Calculated properties

With r2SCAN+rVV10, we obtain for a surface Si atom (bonded to H, 4 Ni and Si; 0.1 Å above the adsorbate-free surface's top heavy atom) beside reacted HF (split into F (on Si) and H (on Si)) on bare, unpassivated NiSi(010) (space group No. 62, Pnma setting, b shortest) (coverage 0.89 per nm²) (remark: the thin slab distorts; the surface is metastable, as it has a lower form; other products may be lower) a bond length Si-H of 1.49 Å, a shortest bond length Si-Ni of 2.27 Å, a longest bond length Si-Ni of 2.46 Å and a bond length Si-Si of 2.46 Å. Calculations on a trivalent silicon defect bonded to three oxygen atoms near the SiO<sub>2</sub>/Si(001) interface in model 2 (2.6 Å into the amorphous SiO2 from interface 1, total charge 0, reaction: Si-H + HCl → Si-Cl + H2) with HSE (remark: one path at one site in one model; not checked against measurements) yield an energy of the initial state relative to the neutral passivated site alone and HCl in the gas of 0.19 eV, an energy of the transition state relative to the neutral passivated site alone and HCl in the gas of 2.18 eV, an energy of the final state relative to the neutral passivated site alone and HCl in the gas of -0.16 eV and a reaction energy from separated reactants to separated products of -0.22 eV. With r2SCAN+rVV10, we obtain for the etch step *RhCl2 + *Cl → RhCl3(g) (the Rh is an adatom, and takes Cl from the terrace) on Rh(111) with a terrace Cl coverage of 1.0 nm⁻² (0.99 nm² cell) (remark: not checked against measurements; a higher saddle may lie on the way; r2SCAN+rVV10's magnetism here may be an artefact) an activation barrier of 0.42 eV and a reverse barrier (from the adsorbed products) of 0.04 eV. Calculations on rutile-phase TiO<sub>2</sub> containing 2 Y in place of Ti and 1 vacant O site per 8 formula units (lowest arrangement found, (101) film clamped to the lattice of IrO2, space group P1) with GGA-PBEsol (remark: not checked against measurements; the rutile cell is partly reconstructed) yield a lowest zone-center optical phonon (23-atom cell, no LO-TO splitting) of 78 cm-1 and a highest zone-center optical phonon (23-atom cell, no LO-TO splitting) of 844 cm-1. Calculations on the reaction BuSH → SH* + C4H9* (BuSH = butanethiol) on H-covered Co(0001) (1 ML, fcc sites) (0.84 nm² cell, gas at 10 Pa) with transition-state theory on rev-vdW-DF2//r2SCAN+rVV10 (remark: this method missed its lab check on sticking probabilities; with estimated vibrations) yield a log10 of the rate constant of the reaction from the adsorbed state in s⁻¹ (250 °C) of -6.4. Calculations on Sn on Au's site at the top of the slip by 1/6[11-2] on (111) in Au [Fm-3m] with r²SCAN (remark: not checked against measurements) yield a segregation energy (on the site nearest the fault plane, negative if bound) of -0.086 eV and a change in the fault energy per 1% of sites (estimated for a dilute random solution) of -2.5 mJ/m². Calculations on tetragonal (P42/nmc) ZrO2 with Yb on 18.8% of the cation sites and compensating vacancies on 4.69% of the O sites (stress-free, one quasi-random Zr26Yb6O61 cell) with r²SCAN (remark: not checked against measurements; the tetragonal cell is distorted, and is tetragonal only on average; nearer to cubic than to tetragonal) yield a mean optical permittivity of 4.84. With r²SCAN, we obtain for an O atom (bonded to 4 Zn; 3.02 Å from the defect) at an O vacancy holding one H (charge -1; as H on metal; the missing O was bonded to 4 Zn; nearest metals Zn at 1.6 Å, Zn at 1.8 Å, Zn at 1.9 Å, Zn at 2.1 Å and Zn at 2.9 Å) in amorphous GaZnO_x (Ga/Zn = 1/2) (remark: not checked against measurements; a learned potential made the glass; it may ionize in a larger cell; metals trap two of the electrons, and in HSE06 such forms are almost never as stable as charge +1; without the cell's charged background, about 0.2 eV higher per unit of positive charge; with the core hole its sign may differ) an initial-state O 1s binding-energy shift (relative to its element's mean in the defect-free film) of -0.44 eV and an initial-state O 1s binding-energy shift (relative to the same atom without the defect) of -0.11 eV. Calculations on the gas-phase reaction Hf(CH3O)3Cp + Si(OH)(NH2)3 → Hf(OSi(NH2)3)(CH3O)2Cp + CH3OH (second reactant: a molecular model of a silanol on nitride; surface modeled: silicon nitride) with r2SCAN-D4//ωB97X-D3(BJ) (remark: not checked against measurements) yield a reaction enthalpy at 298 K of -19.1 kJ/mol. Calculations on an O atom (bonded to 1 H at 0.98 Å and 2 Si at 1.77 to 1.78 Å; bonded to the added H; 5.8 Å into the amorphous SiO2 from the interface) at interstitial H (charge +1; 5.7 Å into the amorphous SiO2 from the interface) in a stack of amorphous HfO2 on amorphous SiO2 with PBEsol ΔSCF on HSE06 geometries (remark: atoms' shifts narrowly missed their lab check; one small model of the interface; includes this model's interface dipole) yield a core-level O 1s binding-energy shift (relative to the mean line inside the amorphous HfO2 without the defect) of 5.10 eV, an initial-state part of the O 1s shift (relative to the mean line inside the amorphous HfO2 without the defect) of 3.43 eV and a final-state (screening) part of the O 1s shift (relative to the mean line inside the amorphous HfO2 without the defect) of 1.67 eV. With RPBE+D4, we obtain for Si substituting for Ni at the coincidence interface of Pnma NiSi(010) with two sheets of graphene (one antisite atom per 1.13 nm², matched at 4:21 surface cells, rotated by 12.6°, graphene strained by 2.4% and 1%) (remark: the same calculation in r2SCAN missed its lab check; an idealized interface, with no sites tried inside the graphene) a Rice-Wang change in the work of separation per antisite atom (negative if embrittling) (antisite atom on the NiSi fracture surface) of -0.09 eV. Calculations on the reaction H2O* + O* → 2 OH* on Si-terminated tetragonal MoSi2(112) precovered with 14.5 O per nm² (1.24 nm² cell) with r2SCAN+rVV10//rev-vdW-DF2 (remark: not checked against measurements; the surface itself rearranges; the layer rearranges into a lower form than its reference; the layer has a lower arrangement that the search missed; may include a further rebuilding of the surface) yield a reaction energy (each species adsorbed separately) of 0.09 eV.